DFT results

* non-crystalline In₂O₃, O atom (of a hydroxyl; neighbours In at 2.10 Å (which has 4 O), In at 2.13 Å (5 O); H at 0.983 Å; 0.98 Å from the defect) at interstitial H (charge +1; as a hydroxyl; nearest metals In at 2.7 Å, In at 2.8 Å, In at 3.1 Å, In at 3.2 Å and In at 3.2 Å): LAK ΔSCF on r2SCAN geometries (remark: a learned potential made the glass; includes a lasting rearrangement of the glass; without the cell's charged background, about 0.2 eV higher per unit of positive charge) O 1s chemical shift in binding energy, referenced to the average of all O sites in the defect-free film 2.04 eV
* cubic BN, nitrogen–boron divacancy, charge +2, spin 1, about C3v symmetry, nucleus: N with 4 B at 1.56 to 1.58 Å, 2.47 Å from the atom with the most spin, mean of 3 alike: r2SCAN on HSE06 geometries ¹⁴N NQCC 0.17 MHz, site spin magnetisation (Voronoi-cell integration) 0.035 electrons
* GaN:Sc (41.7 cat%), layered hexagonal structure with the layers fixed flat, clamped to the wurtzite phase's (0001) plane at -1% biaxial strain, one quasi-random Ga28Sc20N48 cell: r2SCAN+rVV10 (remark: not checked against measurements) a lattice parameter 3.300 Å, c-axis lattice parameter 4.852 Å
* 5-layer stack of WS2 in AbA BcB CaC AcA BaB stacking, sites lettered from the bottom, anions in capitals: r2SCAN+rVV10 (remark: not checked against measurements) VBM at Γ relative to the vacuum level above -5.290 eV, wavefunction weight on layer 1 from the bottom at the valence band edge E_v 3 %, wavefunction weight on layer 2 from the bottom at the valence band edge E_v 20 %, wavefunction weight on layer 3 from the bottom at the valence band edge E_v 40 %, wavefunction weight on layer 4 from the bottom at the valence band edge E_v 31 %, wavefunction weight on layer 5 from the bottom at the valence band edge E_v 6 %
* InGaZnO₄ (amorphous, low density, 5.24 g/cm³), In atom (bonded to 5 O at 2.03 to 2.25 Å), defect-free, quenched sample 7: HSE06 on r2SCAN geometries (remark: such values missed their lab check, which had only other elements; a learned potential made the glass) ¹¹⁵In nuclear quadrupole coupling constant (C_Q) -278 MHz
* pristine NiAl(110), B atom (in B2H5; bonded to 3 H and B, and to 2 Ni and Al of the surface) of reacted B2H6 (split into B2H5 (on Al and Ni) and H (on Ni)), coverage 1.08 per nm²: RPBE ΔSCF on r2SCAN+rVV10 geometries (remark: not checked against measurements; other products may be lower) B 1s XPS chemical shift vs. B bonded to 4 H and B in B₂H₆ vapor with the adsorbate-free substrate's work function added -2.97 eV
* gaseous Co(iPr-amd), name: (N,N'-diisopropylacetamidinato)cobalt: binary-encounter-Bethe (BEB) theory on Hartree-Fock orbitals with an ωB97M-V threshold (remark: not checked against measurements; Hartree-Fock's electronic state may differ from DFT's) total electron ionization (EI) cross-section maximum 26.6 Å², energy of the electron-impact ionisation cross-section maximum 78 eV
* Ruddlesden-Popper Sr2TiO4 with 2 Ca for Sr in 4 formula units, lowest arrangement found, stress-free, space group Cmm2, the ideal Ruddlesden-Popper cell's axes a ≤ b: DFT (LDA) (remark: the same calculation in r2SCAN+rVV10 missed its lab check; its symmetry isn't settled) polar soft-mode frequency ω_SM along a 134 cm⁻¹, wavenumber of the soft transverse optical phonon polarised along b 24 cm⁻¹, frequency of the soft mode polarized along c 236 cm⁻¹, proportion of the ionic dielectric response along a arising from the soft phonon 0.10, b-axis soft-mode contribution normalized to the b-axis ionic dielectric constant 0.38, proportion of the ionic dielectric response along c arising from the soft phonon 0.14
* 180° domain wall parallel to (112̄0) in MgTe (wurtzite, P6_3mc), the armchair inversion boundary, at -3% biaxial strain across the polar axis: r2SCAN+rVV10 (remark: not checked against measurements) E_DW 111.6 mJ/m², barrier to domain-wall propagation by one step, whole wall moving together 108.5 mJ/m², electric field that suppresses the barrier to collective motion of the entire domain wall at 0 K 25 MV/cm, polarisation difference between the two domains separated by the wall 96.2 μC cm⁻²
* H loss from cyclo[CCHCHCHCHCH]* to the surface, giving cyclo[CCCHCHCHCH]* + H*, on Mo(110): r2SCAN+rVV10//rev-vdW-DF2 (remark: the same calculation in rev-vdW-DF2 missed its lab check) activation energy (E_a) relative to the adsorbed reactant state 0.88 eV
* the aqueous cleavage of the Si-N bond of SiF2-NH in the ring SiF2NH(SiH2NH)2 (a cluster model of silicon nitride) by acid hydrolysis with H3O⁺, 3 further explicit waters, etchant at 1 mol/L, an alternative to the lowest path found, associative path: ωB97M-V/SMD//B3LYP-D4 (remark: this method missed its lab check; rough, as a constrained structure stands in for a saddle; ωB97M-V's Si-N barriers are far below those from measured etch rates) ΔG‡ at 25 °C (maximum rise in G from the reactants or any prior minimum) 58.5 kJ/mol
* gas-phase reaction TaH3Cp2 → TaH2Cp2 + H: RPBE//PBE0-D3(BJ) (remark: not checked against measurements) heat of reaction, ΔH, at 298 K 245.8 kJ/mol
* monoclinic ZrO₂ (P2₁/c), vacancy on the Zr sublattice, charge -4, no free-carrier scattering, 1e20 defects/cm³, 300 K, relaxation-time approximation: HSE06 (partly with r2SCAN force constants) + T-matrix and Boltzmann transport (remark: the same calculation in r2SCAN missed its lab check on dopants that give free carriers; the defect's scattering is probably a little low; the change in the bonds probably reaches beyond the atoms calculated; the host's anharmonic force constants fit less well than usual; a lower structure may have been missed; this charge state may not be the stable one) frequency below which phonons carry 50% of the heat 2.8 THz, phonon mean free path Λ corresponding to a normalized cumulative thermal conductivity of 50% 12 nm
* BAs (F4̄3m), 30° partial dislocation of Shockley type, Burgers vector 1/6⟨112⟩, line along ⟨110⟩, glide plane (111), core structure: glide set, with its core atoms paired along the line, dipole array with cores 16 Å apart: DFT-r2SCAN (remark: the same calculation in HSE06 missed its lab check) highest occupied level relative to the bulk VBM, over both cores (bulk band gap 1.4 eV) 0.11 eV, lowest empty electronic level of the two cores, referenced to the bulk E_v (E_g,bulk = 1.4 eV) 0.70 eV
* ordered Hf₀.₅Zr₀.₅O₂ (Pc), interstitial O complexed with interstitial O, an ordered alloy, in its lowest form at each charge: DD-r2SCAN (remark: not checked against measurements) (2+/0) defect level above the top of the valence band 1.33 eV, pressure coefficient of the (+2/0) transition level relative to the valence band maximum -15 meV/GPa, pressure derivative of the (+2/0) level depth below the conduction-band minimum 29 meV/GPa
* gaseous SnCl2(NEt2), name: dichloro(diethylamido)tin: binary-encounter-Bethe (BEB) theory on Hartree-Fock orbitals with an ωB97M-V threshold (remark: not checked against measurements) 10 eV total electron ionisation (EI) cross-section 0.335 Å², 12 eV total electron ionisation (EI) cross-section 1.02 Å², 15 eV total electron ionisation (EI) cross-section 3.44 Å², 20 eV total electron ionisation (EI) cross-section 8.48 Å², 30 eV total electron ionisation (EI) cross-section 15.6 Å², 50 eV total electron ionisation (EI) cross-section 21.3 Å²